Calculations on defect chalcopyrite In2HgSe4 with r2SCAN with spin-orbit coupling yield a r2SCAN spin splitting at the conduction band minimum of 0.000 meV, a r2SCAN spin splitting at the valence band maximum of 0.000 meV, a Δ_SO (r2SCAN+SOC) of 0.354 eV, a linear spin-splitting coefficient at the conduction band minimum (r2SCAN) of 0.04 eV Å and a coefficient of the k-linear term in the valence-band-edge spin splitting calculated with r2SCAN of 0.04 eV Å.
With r2SCAN, we obtain for Th2N2Te [I4/mmm] a net magnetization of 0.00 μB per atom.
With r2SCAN with spin-orbit coupling, we obtain for alpha-PbMgNa2 a signed inversion gap at the r2SCAN level (positive if normal, negative if inverted) of -0.69 eV.
Calculations on orthorhombic Zn2GeO4 [Pbam] with r2SCAN yield an average electron effective mass of 0.24 m₀.
Calculations on monoclinic BiLi2SbO6 [C2] with HSE06 yield a calculated band gap E_g of 3.20 eV.
With r2SCAN, of the electrons alone, we obtain for monoclinic HgTlF2 [C2/m] an optical anisotropy Δn of 0.280 and a refr. index of 2.108.
With r2SCANh, we obtain for orthorhombic ScTeCl [Pmmn] a calculated band gap E_g of 1.27 eV.
Calculations on LiSi2N3 [Cmc21] with r2SCAN yield a crystal density of 3.00 g/cc, a decomposition energy (negative if stable) of -108 meV/atom and an energy of cohesion of 5.54 eV/atom.
Calculations on rhombohedral In2BaPoO6 [R3] with HSE06 yield a calculated direct band gap of 4.53 eV, a crystal density of 7.53 g/cc and a decomposition energy (negative if stable) of 32 meV/atom.
Calculations on sulvanite-type VCu3Te4 (temperature: 300) with derived from AMSET without the carriers' screening of phonons (r2SCAN's bands fitted to HSE06's, with spin-orbit coupling), and from the phonons' Boltzmann equation (r2SCAN) yield a maximum figure of merit zT under electron doping at 300 K based on the computed lattice thermal conductivity of 0.16.
Calculations on monoclinic YBr4O3Cl [Pc] with r2SCAN+rVV10 (remark: without LO-TO splitting) yield a highest-frequency Γ mode without LO–TO splitting of 792 1/cm.
Calculations on rhombohedral Bi2TeI [R-3m] with optB86b-vdW yield a crystal density of 7.46 g/cc and a DOS at E_F of 0.016 per eV per atom.